Relaxed structures from a DFT study of these cases:
- MoCl5 adsorbed on a full inhibitor layer of aniline (bound by aniline → C6H6N* + ½ H2; 3.0 per nm²) on bare Rh(111)
- the reaction MoCl5 → MoCl4* + Cl* at a full inhibitor layer of aniline (bound by aniline → C6H6N* + ½ H2; 3.0 per nm²) on bare Rh(111)
- the reaction [C6H6N]* + MoCl5 → Cl* + [C6H6N]MoCl4 at a full inhibitor layer of aniline (bound by aniline → C6H6N* + ½ H2; 3.0 per nm²) on bare Rh(111)
- MoCl5 adsorbed on a full inhibitor layer of aniline (bound by aniline → C6H6N* + ½ H2; 3.0 per nm²), less one molecule per cell, on bare Rh(111)
- the reaction MoCl5 → MoCl4* + Cl* at a full inhibitor layer of aniline (bound by aniline → C6H6N* + ½ H2; 3.0 per nm²), less one molecule per cell, on bare Rh(111)

They can include metastable forms and reference structures, such as a clean host or a free molecule. Learned potentials proposed many of the starting structures, and made any amorphous part.

A slab (C12Cl5H12MoN2Rh64, net moment 8.9 μB), relaxed in r2SCAN+rVV10 with the first 32 atoms held:
96
Lattice="10.7142 0 0 -5.3571 9.2788 0 0 0 25" pbc="T T F"
Rh 0 1.546 6
Rh 2.679 1.546 6
Rh 5.357 1.546 6
Rh 8.036 1.546 6
Rh -1.339 3.866 6
Rh 1.339 3.866 6
Rh 4.018 3.866 6
Rh 6.696 3.866 6
Rh -2.679 6.186 6
Rh 0 6.186 6
Rh 2.679 6.186 6
Rh 5.357 6.186 6
Rh -4.018 8.506 6
Rh -1.339 8.506 6
Rh 1.339 8.506 6
Rh 4.018 8.506 6
Rh 1.339 0.773 8.187
Rh 4.018 0.773 8.187
Rh 6.696 0.773 8.187
Rh 9.375 0.773 8.187
Rh 0 3.093 8.187
Rh 2.679 3.093 8.187
Rh 5.357 3.093 8.187
Rh 8.036 3.093 8.187
Rh -1.339 5.413 8.187
Rh 1.339 5.413 8.187
Rh 4.018 5.413 8.187
Rh 6.696 5.413 8.187
Rh -2.679 7.732 8.187
Rh 0 7.732 8.187
Rh 2.679 7.732 8.187
Rh 5.357 7.732 8.187
Rh 2.682 0.013 10.348
Rh 8.034 0.001 10.341
Rh 10.707 0.006 10.33
Rh -1.336 2.327 10.319
Rh 3.999 2.347 10.324
Rh 5.325 4.639 10.336
Rh 8.036 4.633 10.335
Rh 6.692 6.956 10.325
Rh 0.013 9.273 10.327
Rh 1.329 2.319 10.367
Rh 6.673 2.336 10.356
Rh -0.012 4.621 10.409
Rh 2.654 4.652 10.362
Rh 1.335 6.938 10.385
Rh -1.335 6.96 10.406
Rh 4.012 6.974 10.397
Rh -0.002 1.497 12.542
Rh 2.666 1.549 12.453
Rh 7.997 1.544 12.491
Rh 5.352 1.559 12.516
Rh 6.648 3.834 12.545
Rh 3.973 3.895 12.541
Rh -2.66 6.188 12.483
Rh 5.348 6.212 12.46
Rh -3.953 8.509 12.505
Rh -1.315 8.527 12.518
Rh 1.363 8.547 12.502
Rh -1.376 3.805 12.561
Rh 1.291 3.822 12.611
Rh -0.051 6.198 12.601
Rh 2.695 6.269 12.633
Rh 4.079 8.539 12.607
N 10.099 0.448 14.22
Cl 6.713 5.415 14.331
H -4.293 7.717 14.279
Mo 6.699 1.695 14.631
C 3.541 4.261 14.6
Cl 4.516 0.46 14.71
H 9.322 0.938 14.65
C 2.311 3.515 14.651
C 1.048 4.16 14.687
C 0.964 5.612 14.667
C 3.443 5.702 14.677
N -0.247 6.212 14.711
C 2.199 6.365 14.713
Cl 8.686 3.153 14.892
H -0.128 7.203 14.934
H 2.361 2.472 14.952
H 4.319 6.26 14.984
H 0.195 3.627 15.077
H 4.41 3.805 15.058
H 2.147 7.392 15.056
C -4.082 8.472 15.052
C 0.339 0.211 15.216
H -2.442 7.369 15.882
C -3.127 8.197 16.024
Cl 7.566 0.117 16.134
C 0.367 0.975 16.392
H -0.371 1.751 16.549
Cl 5.93 2.955 16.467
C -3.089 8.97 17.176
C 1.334 0.712 17.351
H -2.349 8.771 17.94
H 1.352 1.307 18.257

A slab (C12Cl5H12MoN2Rh64, net moment 9.5 μB), relaxed in r2SCAN+rVV10 with the first 32 atoms held:
96
Lattice="10.7142 0 0 -5.3571 9.2788 0 0 0 25" pbc="T T F"
Rh 0 1.546 6
Rh 2.679 1.546 6
Rh 5.357 1.546 6
Rh 8.036 1.546 6
Rh -1.339 3.866 6
Rh 1.339 3.866 6
Rh 4.018 3.866 6
Rh 6.696 3.866 6
Rh -2.679 6.186 6
Rh 0 6.186 6
Rh 2.679 6.186 6
Rh 5.357 6.186 6
Rh -4.018 8.506 6
Rh -1.339 8.506 6
Rh 1.339 8.506 6
Rh 4.018 8.506 6
Rh 1.339 0.773 8.187
Rh 4.018 0.773 8.187
Rh 6.696 0.773 8.187
Rh 9.375 0.773 8.187
Rh 0 3.093 8.187
Rh 2.679 3.093 8.187
Rh 5.357 3.093 8.187
Rh 8.036 3.093 8.187
Rh -1.339 5.413 8.187
Rh 1.339 5.413 8.187
Rh 4.018 5.413 8.187
Rh 6.696 5.413 8.187
Rh -2.679 7.732 8.187
Rh 0 7.732 8.187
Rh 2.679 7.732 8.187
Rh 5.357 7.732 8.187
Rh 1.349 2.331 10.328
Rh 6.68 2.316 10.339
Rh 9.367 2.32 10.306
Rh -2.688 4.657 10.328
Rh -0.011 4.659 10.327
Rh 2.686 4.656 10.334
Rh -4.02 6.967 10.339
Rh -5.352 9.272 10.325
Rh 2.688 0.019 10.383
Rh 4.007 2.323 10.359
Rh 5.341 4.643 10.355
Rh -1.345 6.963 10.395
Rh 1.335 6.962 10.399
Rh 4.017 6.963 10.391
Rh -0.017 9.262 10.379
Rh 2.676 9.274 10.393
Rh -0.01 1.566 12.407
Rh -1.365 3.857 12.446
Rh 5.337 1.531 12.482
Rh 8.03 1.57 12.506
Rh 6.684 3.842 12.456
Rh 1.28 3.862 12.457
Rh 5.361 6.214 12.548
Rh -4.008 8.556 12.515
Rh 2.644 1.619 12.649
Rh 4.074 3.853 12.619
Rh -2.669 6.141 12.562
Rh 0.019 6.174 12.584
Rh 2.715 6.157 12.562
Rh -1.372 8.494 12.621
Rh 1.338 8.518 12.571
Rh 4.023 8.548 12.596
H -0.249 0.629 14.517
C 1.13 3.544 14.532
C 1.402 4.953 14.541
C 5.893 8.123 14.542
C 2.191 2.564 14.643
C 2.775 5.424 14.59
N 0.346 5.821 14.587
C 6.865 5.858 14.639
C 5.695 6.695 14.584
C -2.322 7.807 14.632
C -3.496 8.644 14.61
N 4.748 8.944 14.577
C 3.545 3.026 14.69
C 3.825 4.412 14.677
C -2.531 6.379 14.674
Cl 8.374 2.345 14.762
H 0.144 3.253 14.884
H 6.745 4.82 14.939
Cl 1.238 8.859 14.934
H 1.984 0.359 14.972
H -1.723 5.752 15.03
H 0.664 6.719 14.956
H 4.306 2.354 15.076
H 4.764 4.674 15.133
H 2.92 6.352 15.14
H -1.432 8.203 15.121
H 4.823 6.419 15.153
H 1.941 1.766 15.327
Mo 8.672 0.266 16.189
Cl -0.108 1.215 17.12
Cl 3.543 7.492 17.234
Cl 7.25 1.207 17.749

A slab (C12Cl5H12MoN2Rh64, net moment 9.4 μB), relaxed in r2SCAN+rVV10 with the first 32 atoms held:
96
Lattice="10.7142 0 0 -5.3571 9.2788 0 0 0 25" pbc="T T F"
Rh 0 1.546 6
Rh 2.679 1.546 6
Rh 5.357 1.546 6
Rh 8.036 1.546 6
Rh -1.339 3.866 6
Rh 1.339 3.866 6
Rh 4.018 3.866 6
Rh 6.696 3.866 6
Rh -2.679 6.186 6
Rh 0 6.186 6
Rh 2.679 6.186 6
Rh 5.357 6.186 6
Rh -4.018 8.506 6
Rh -1.339 8.506 6
Rh 1.339 8.506 6
Rh 4.018 8.506 6
Rh 1.339 0.773 8.187
Rh 4.018 0.773 8.187
Rh 6.696 0.773 8.187
Rh 9.375 0.773 8.187
Rh 0 3.093 8.187
Rh 2.679 3.093 8.187
Rh 5.357 3.093 8.187
Rh 8.036 3.093 8.187
Rh -1.339 5.413 8.187
Rh 1.339 5.413 8.187
Rh 4.018 5.413 8.187
Rh 6.696 5.413 8.187
Rh -2.679 7.732 8.187
Rh 0 7.732 8.187
Rh 2.679 7.732 8.187
Rh 5.357 7.732 8.187
Rh 1.344 2.323 10.325
Rh 9.374 2.318 10.32
Rh 2.675 4.649 10.336
Rh -2.691 4.67 10.335
Rh -0.015 4.655 10.304
Rh 6.689 6.967 10.35
Rh -5.35 9.267 10.345
Rh 2.676 0.03 10.388
Rh 4.005 2.323 10.359
Rh 6.69 2.328 10.353
Rh 5.343 4.644 10.353
Rh -1.34 6.964 10.367
Rh 1.343 6.955 10.392
Rh 4.021 6.955 10.399
Rh -0.002 9.274 10.357
Rh 2.69 9.268 10.402
Rh -0.014 1.546 12.429
Rh -1.387 3.873 12.428
Rh 5.342 1.545 12.484
Rh 8.032 1.57 12.525
Rh 1.244 3.858 12.464
Rh 4.033 3.852 12.523
Rh 6.681 3.858 12.48
Rh -3.981 8.535 12.536
Rh -1.316 8.546 12.487
Rh 2.683 6.133 12.582
Rh -2.638 6.209 12.594
Rh 0.002 6.178 12.56
Rh 5.35 6.167 12.591
Rh 1.343 8.507 12.56
Rh 4.026 8.525 12.61
Rh 2.645 1.61 12.755
C 0.806 3.346 14.504
C 1.187 4.73 14.499
C 2.592 5.083 14.54
H 10.41 0.412 14.64
C 3.577 3.993 14.586
N 0.202 5.694 14.55
C -2.577 7.275 14.629
C 5.706 7.858 14.63
C -3.632 8.271 14.622
C 1.777 2.292 14.703
C 3.158 2.606 14.711
C 6.474 5.49 14.669
C -2.871 5.889 14.691
C 5.415 6.447 14.68
N 4.639 8.755 14.662
Cl 8.202 2.138 14.847
H -0.22 3.137 14.793
H -1.588 7.602 14.937
Cl 1.053 8.734 14.904
H 6.267 4.464 14.96
H -2.111 5.196 15.03
H 0.586 6.54 14.976
H 4.485 4.204 15.132
H 2.791 5.982 15.123
H -3.368 9.216 15.064
H 3.857 1.927 15.192
H 4.483 6.2 15.154
H 1.414 1.461 15.291
Mo 8.459 0.051 16.222
Cl 3.197 7.226 17.19
Cl -0.367 0.948 17.269
Cl 7.009 0.968 17.777

A slab (C12Cl5H12MoN2Rh64, net moment 8.9 μB), relaxed in r2SCAN+rVV10 with the first 32 atoms held:
96
Lattice="10.7142 0 0 -5.3571 9.2788 0 0 0 25" pbc="T T F"
Rh 0 1.546 6
Rh 2.679 1.546 6
Rh 5.357 1.546 6
Rh 8.036 1.546 6
Rh -1.339 3.866 6
Rh 1.339 3.866 6
Rh 4.018 3.866 6
Rh 6.696 3.866 6
Rh -2.679 6.186 6
Rh 0 6.186 6
Rh 2.679 6.186 6
Rh 5.357 6.186 6
Rh -4.018 8.506 6
Rh -1.339 8.506 6
Rh 1.339 8.506 6
Rh 4.018 8.506 6
Rh 1.339 0.773 8.187
Rh 4.018 0.773 8.187
Rh 6.696 0.773 8.187
Rh 9.375 0.773 8.187
Rh 0 3.093 8.187
Rh 2.679 3.093 8.187
Rh 5.357 3.093 8.187
Rh 8.036 3.093 8.187
Rh -1.339 5.413 8.187
Rh 1.339 5.413 8.187
Rh 4.018 5.413 8.187
Rh 6.696 5.413 8.187
Rh -2.679 7.732 8.187
Rh 0 7.732 8.187
Rh 2.679 7.732 8.187
Rh 5.357 7.732 8.187
Rh 2.668 0.001 10.327
Rh 5.375 0.003 10.336
Rh 8.039 0 10.333
Rh 10.706 0.007 10.334
Rh 9.37 2.319 10.341
Rh 4.007 2.35 10.337
Rh -2.673 4.628 10.327
Rh 5.326 4.644 10.324
Rh 6.683 6.944 10.327
Rh 1.331 2.318 10.38
Rh 6.672 2.33 10.382
Rh 0.012 4.646 10.363
Rh 2.658 4.657 10.36
Rh -1.328 6.956 10.38
Rh 1.354 6.973 10.422
Rh 4.005 6.979 10.384
Rh 5.341 6.186 12.436
Rh 2.642 1.533 12.453
Rh 8.026 1.588 12.532
Rh -1.352 3.856 12.483
Rh 3.964 3.891 12.548
Rh 6.685 3.871 12.547
Rh -2.659 6.164 12.467
Rh -3.969 8.453 12.507
Rh -1.341 8.488 12.463
Rh -0.002 1.497 12.581
Rh 5.348 1.594 12.577
Rh 1.283 3.816 12.598
Rh -0.035 6.23 12.604
Rh 4.086 8.546 12.602
Rh 1.386 8.564 12.564
Rh 2.695 6.254 12.654
N 10.168 0.382 14.263
Cl 3.96 0.7 14.302
H 6.176 7.391 14.251
C 2.06 3.439 14.628
C 3.387 4.021 14.601
Mo 7.067 2.481 14.655
C 0.889 4.233 14.652
Cl 6.846 4.915 14.717
C 3.471 5.45 14.696
C 0.99 5.679 14.675
N -0.158 6.388 14.708
H 9.456 0.906 14.767
C 2.318 6.264 14.757
Cl 7.027 0.047 14.904
H 1.975 2.402 14.925
H 0.033 7.371 14.913
C -4.118 8.15 14.935
H -0.057 3.815 14.979
H 4.415 5.884 15.003
H 4.178 3.45 15.072
C 0.48 0.025 15.158
H 2.417 7.255 15.171
H -2.473 6.915 15.581
C -3.062 7.8 15.786
Cl 8.83 2.774 16.158
C 0.785 0.81 16.283
H 0.213 1.703 16.48
Cl 5.583 2.36 16.5
C -2.776 8.584 16.887
C 1.815 0.444 17.133
H -1.961 8.318 17.549
H 2.032 1.067 17.992
